When TiSnS4 (No. 164) (pressurized to 3 GPa) is calculated with PET-MAD-S 1.6+D3(BJ) (machine-learned potential), the cell volume per atom is 19.7 Å3/atom. We ran PBEsol on Fe2PdPt3Ni2 (No. 47) and found that its cell volume per atom is 13.1 Å3/atom. When TaWMoP3 (No. 174) is calculated with PBEsol, the density of states within about 0.2 eV of the Fermi energy is 0.322 states/eV per atom, the Drude ħω_p (rms average over x, y and z) is 3.693 eV, the intraband plasma frequency ω_p (E ∥ ab) is 3.497 eV, the Drude plasma energy ħω_p along the c axis is 4.058 eV, the direction-averaged resistivity scaling figure of merit (ρ_0λ) is 19.01 10⁻¹⁶ Ω m² and the (ρλ)_ab is 20.29 10⁻¹⁶ Ω m². When In2AsSb (No. 115) (using the In2PSb cell parameters) is calculated with LDA, the min. optical phonon freq. at Γ (imag. as negative) is 36.79 cm⁻¹.